DFT results

MgNiAu2O6 (C2/c) was studied in r2SCAN+U, where its principal component of the electric field gradient at the magnesium site equals -1.58 ×10²¹ V/m², its magnesium electric field gradient (EFG) asymmetry parameter equals 0.05, its magnitude of e²qQ/h at the Mg site equals 7.61 MHz, its highest Mg NQR frequency equals 2.28 MHz, its principal component of the electric field gradient at the nickel site equals -1.72 ×10²¹ V/m² and its nickel electric field gradient (EFG) asymmetry parameter equals 0.46.

CeIrPtSi2 (P4/nmm) was studied in DFT-r2SCAN, where its partial DOS of Ce 5d states at E_F per eV and Ce atom equals 0.42, its partial DOS of Ce 4f states at E_F per eV and Ce atom equals 0.94, its partial DOS of Ir 5d states at E_F per eV and Ir atom equals 0.17, its partial DOS of Pt 5d states at E_F per eV and Pt atom equals 0.12 and its partial DOS of Si 3p states at E_F per eV and Si atom equals 0.18.